DFT results

Within r2SCAN, a neutral N interstitial in Ca2MgCu2 (P-3m1) (30-atom cell, from the pure elements) (remark: doubtful) is found to have an energy of formation of -1.74 eV. Within HSE06, Ga at the Hg position (Ga_Hg) in HgCd3S3Se (Cm, monoclinic) (1 of 4 replaced) is found to have a calculated max. energy gap near EF of 1.030 eV and a calculated E_LUMO − E_HOMO of 0.000 eV. Within r2SCAN, Si at the Al position (Si_Al) in purple plague (Al2Au) (1 of 16 replaced) is found to have a substitution energy of 0.92 eV. Within PBEsol, Ga3AlSb4O16 (C2, monoclinic) is found to have a conduction-band effective mass of 0.23 m₀. Within r2SCAN, Bi4S3O3 (Cc, monoclinic) is found to have a hole effective mass mh* harmonically averaged over directions of 0.974 m₀. the (100) PtNa2S2 surface (Cmc21, orthorhombic) (film thickness 5.3 Å) was studied in HSE06 (remark: doubtful: the k-mesh, or the interpolation on it, may be too coarse), where its calculated minimum direct band gap equals 0.262 eV. Within r2SCAN, AgSr4 (Fmmm, orthorhombic) is found to have a Debye characteristic temperature from elastic data of 143.6 K. Within r²SCAN+SOC, Zr substituting for Y in YRh2PtB (P2/m) (1 in 6) is found to have an electronic density of states near the Fermi level (within about 0.4 eV) of 0.321 states/eV per atom. Within HSE06, the (110) SnAuLa surface (F-43m, cubic) (film thickness 4.9 Å) is found to have a valence band maximum below the vacuum level of 3.36 eV. Within HSE06, the (010) Al4AuPdY2 surface (Amm2, orthorhombic) (film thickness 10.9 Å) is found to have a workfunction of 4.05 eV. YBaF5 (C2/c, monoclinic) was studied in r2SCAN, where its calculated max. energy gap near EF equals 8.156 eV and its calculated E_LUMO − E_HOMO equals 8.156 eV. The (100) surface of Ti3InN (C2/m) (4.4 Å film) was studied in WC, where its electronic density of states near the Fermi level (within about 0.2 eV) equals 1.140 states/eV per atom.